{"formula": "EuPdSb", "sg": "Pnma, no. 62", "xc": "DFT-r2SCAN", "volume [Å³ per atom]": 23.8}
{"formula": "chalcopyrite CuGaSe2", "sg": "I-42d", "xc": "DFT-r2SCAN", "energy to give off solid Se [eV per Se atom]": 0.92, "mass that the first step gives off as Se [%]": 27.1}
{"formula": "ScP2", "sg": "Pnma", "xc": "DFT-r2SCAN", "magnetic moment [μB per atom]": 0.00}
{"formula": "Y2Co15Cu2", "sg": "R-3m, no. 166", "xc": "DFT-r2SCAN", "magnetic moment [μB per atom]": 1.33}
{"formula": "H3BOF4", "sg": "R3, no. 146", "xc": "DFT-PBE", "computed band gap [eV]": 7.29}
{"formula": "K2BiTaO6", "sg": "Cmmm, no. 65", "xc": "DFT-HSE06", "computed least direct gap [eV]": 0.92}
{"formula": "CsBiMgF6", "sg": "F-43m, no. 216", "xc": "DFT-HSE06", "volume [Å³ per atom]": 17.9}
{"formula": "K5Mo11O31", "sg": "P1, no. 1", "xc": "r2SCAN+U", "remark": "the magnetic order is undecided", "largest atomic moment [μB]": 0.93, "magnetisation [T]": 0.09, "size of the spin polarisation at Fermi level [%]": 17}
{"formula": "CoCrVO7", "sg": "P-1, no. 2", "xc": "r2SCAN+U", "density [g/cm³]": 3.63, "energy above competing phases [meV/atom]": 41}
{"formula": "CsSn2O3F3", "sg": "F222, no. 22", "xc": "DFT-r2SCAN", "formation energy [eV per atom]": -2.29}
{"formula": "PaPtZn", "sg": "P63/mmc, no. 194", "xc": "DFT-r2SCAN", "density [g/cm³]": 14.34, "energy above competing phases [meV/atom]": 14, "cohesive energy [eV/atom]": 5.25, "states at Fermi level [per eV per atom]": 0.53}
{"formula": "K2Ni3O6(O2)", "sg": "P-1", "xc": "r2SCAN+U", "computed band gap [eV]": 0.00}